First-principles data

Crystal & Case & Method & Remark & Enthalpy at 298 K relative to the separated reactants [kJ/mol] \\
\hline
intermediate of the gas-phase ligand exchange Ta(CH3O)5 + SiH3N(CH3)2 → Ta(N(CH3)2)(CH3O)4 + SiH3OCH3 & spin singlet, original and newly formed bonds coexisting & PW6B95-D3(BJ)//ωB97X-D3(BJ) & not checked against measurements & -65.7 \\